| Crystal | System | Functional | Remark | Mean Si ECoN | Mean Si bond distance [Å] | Average atoms-in-molecules (AIM) charge on silicon [e] | Average change in the vectors between bonded atoms far from any dopant [Å] |
|---|---|---|---|---|---|---|---|
| isolated slab with 6 metal-atom layers built from bulk ferroelectric Pca21 HfO$_2$ in the (100) orientation | polar axis c, 1×2 cell, bare, doped with 1 Si for Hf per 51 Å² cell, dopants in the outermost cation layer | r2SCAN+rVV10 | not checked against measurements; the doped film is only metastable | 4.0 | 1.675 | 3.18 | 0.02 |
| isolated slab with 6 metal-atom layers built from bulk ferroelectric Pca21 ZrO$_2$ in the (100) orientation | polar axis c, 1×2 cell, bare, doped with 1 Si for Zr per 51 Å² cell, dopants in the outermost cation layer | r2SCAN+rVV10 | not checked against measurements | 3.9 | 1.642 | 3.20 | 0.04 |